rhombohedral Mg₃Sc₂ in R3̄m by r²SCAN => reflectance at 450 nm 65 %, reflectance at 550 nm 69 %, reflectance at 633 nm 71 %, reflectance at 650 nm 71 %
tetragonal GdB₄ in P4/mbm by r²SCAN => number of 5d electrons per gadolinium atom in filled states 1.9, EF-referenced center of mass of the occupied Gd 5d partial DOS -4.07 eV, number of 4f electrons per gadolinium atom in filled states 7.1, EF-referenced center of mass of the occupied Gd 4f partial DOS -5.16 eV, number of 2p electrons per boron atom in filled states 2.4, EF-referenced center of mass of the occupied B 2p partial DOS -5.19 eV
rhombohedral Ga₄PtRh₂Ru in R3̄m by r²SCAN => perceptual lightness L* 77, CIELAB a* 2, b* 5, C* 6
rhombohedral PuTlBr₆ in R3̄ by HSE06 => computed bandgap energy 1.44 eV
tetragonal Sn₂ZnLu in P4/nmm by r²SCAN => shear modulus G 30.9 GPa, tensile modulus 80.9 GPa, Poisson's ratio ν 0.31, ρ 8.91 g cm⁻³, bulk modulus B 69.3 GPa, elastic anisotropy (universal index) 0.42
monoclinic ZnBi₂O₄ in C2/m by r²SCAN + spin-orbit coupling => spin-splitting energy ΔE (VB) 0.00 meV, spin-splitting parameter α of the valence band 0.00 eV Å, CB spin splitting 0.00 meV, conduction-band spin-splitting coefficient α 0.00 eV Å
tetragonal Ni₄Ca₂Ge₃As in P4mm by r²SCAN (remark: metallic, and in good metals electrons carry most of the heat) => Pugh's ductility index (B/G) 2.16, vl 5.05 km/s, transverse speed of sound 2.70 km/s, mean sound speed 3.02 km/s, θD 354 K, amorphous limit of the lattice thermal conductivity 0.90 W m⁻¹ K⁻¹
NbSe3 in Cmcm by r²SCAN+rVV10 => average QTAIM charge of Nb 1.66 e, average QTAIM charge of Se -0.55 e
monoclinic InAsSe₃ in C2/m by r²SCAN+rVV10 => pressure coefficient of the band gap dE_g/dP 49.3 meV/GPa, computed band gap volume deformation potential -0.80 eV, computed V(∂Eg^dir/∂V) -0.80 eV, bulk modulus B 16.3 GPa
Y6IrSe5 in C2/m by r²SCAN => average QTAIM charge of Y 1.75 e, average QTAIM charge of Ir -2.95 e, average QTAIM charge of Se -1.51 e
CdGeO3 perovskite in Pnma by r²SCAN => electric field gradient (EFG) Vzz at cadmium nuclei -6.60 ×10²¹ V/m², η of the EFG at Cd 0.27, electric field gradient (EFG) Vzz at germanium nuclei -1.34 ×10²¹ V/m², η of the EFG at Ge 0.49, magnitude of CQ(Ge) 6.33 MHz, highest NQR transition frequency for Ge 1.03 MHz
orthorhombic C₅H₇Cl₂N₅O in Pnma by HSE06 => computed direct gap Eg^dir 4.49 eV, computed Eg (with SOC) 4.44 eV
cubic SnZrSrBaO₆ in F4̄3m by r²SCAN + spin-orbit coupling => spin-orbit split-off energy 0.018 eV, spin-splitting energy ΔE (VB) 0.00 meV, CB spin splitting 0.00 meV
tetragonal GaZnSr₂ in P4/mmm by r²SCAN => electric field gradient (EFG) Vzz at strontium nuclei -0.57 ×10²¹ V/m², η of the EFG at Sr 0.00, magnitude of CQ(Sr) 4.21 MHz, highest NQR transition frequency for Sr 0.702 MHz, electric field gradient (EFG) Vzz at zinc nuclei 1.07 ×10²¹ V/m², η of the EFG at Zn 0.00
rhombohedral Cu₃CaSe₃ in R3̄ by r²SCAN => minimum Cu–Se interatomic distance 2.42 Å, minimum Ca–Se interatomic distance 2.93 Å
ν-SmBO₃ by r²SCAN => minimum B–O interatomic distance 1.35 Å, minimum Sm–O interatomic distance 2.29 Å